Computed values

Within optB88-vdW//rev-vdW-DF2, layer of Cl adatoms on the Al-terminated (100) surface of RuAl (1.07 nm² cell) (remark: not checked against measurements) is found to have a mean formation energy per adsorbate (11.2 per nm², against Cl2(g)) of -2.03 eV.
Within r2SCAN+rVV10//rev-vdW-DF2, an adlayer of acac on the Al/Ir-terminated IrAl(110) surface (1.02 nm² cell, acac: acetylacetonate) (remark: not checked against measurements) is found to have a mean formation energy per adsorbate (1.0 per nm², against CH4(g), H2O(g) and H2(g)) of 4.37 eV, a mean formation energy per adsorbate (2.0 per nm², against CH4(g), H2O(g) and H2(g)) of 4.42 eV and a mean formation energy per adsorbate (4.9 per nm², against CH4(g), H2O(g) and H2(g)) of 5.43 eV.